Simulation summary

With harmonic transition-state theory on optB88-vdW//rev-vdW-DF2, we obtain for the reaction RuO(Cp)* → RuO* + (Cp)* on Ru(10-15) (remark: the same calculation in rev-vdW-DF2 missed its lab check on barriers; the barrier may be too low, as DFT didn't follow the whole path) a log10 of the forward rate constant in s⁻¹ (200 °C) of 10.3, a log10 of the forward rate constant in s⁻¹ (300 °C) of 10.8, a log10 of the forward rate constant in s⁻¹ (400 °C) of 11.1 and a log10 of the backward rate constant in s⁻¹ (300 °C, per site at unit coverages) of 7.4.

Calculations on the reaction Mo(CH3NCH2)(N(CH3)2)* → Mo(N(CH3)2)* + CH3NCH2* on Mo(321) with harmonic transition-state theory on rev-vdW-DF2 (remark: this method missed its lab check on barriers) yield a log10 of the forward rate constant in s⁻¹ (200 °C) of 5.4, a log10 of the forward rate constant in s⁻¹ (300 °C) of 6.8, a log10 of the forward rate constant in s⁻¹ (400 °C) of 7.8 and a log10 of the backward rate constant in s⁻¹ (300 °C, per site at unit coverages) of 7.3.